compound  system  functional  remark  ²⁷Al isotropic hyperfine coupling constant [MHz]  ²⁷Al anisotropic hyperfine constant b (A∥ = a + 2b) [MHz]
corundum (aluminum oxide)  nickel in an interstitial position (Ni<sub>i</sub>), charge +2, spin 1, about S6 symmetry, nucleus: Al with 6 O at 1.81 to 2.08 Å, 2.83 Å from the atom with the most spin, mean of 6 alike  DD-PBE0 on HSE06 geometries  the isotropic part lacks core polarization  -0.96  0.78
2H-aluminum nitride  calcium–hafnium complex (Ca<sub>Al</sub>–Hf<sub>Al</sub>), charge +1, spin 1/2, about C1 symmetry, nucleus: Al with 4 N at 1.85 to 1.90 Å, 1.9 Å from the atom with the most spin, the lower in isotropic coupling's size of 2 such  PBEsol on HSE06 geometries  the isotropic part lacks core polarization  -18.5  0.46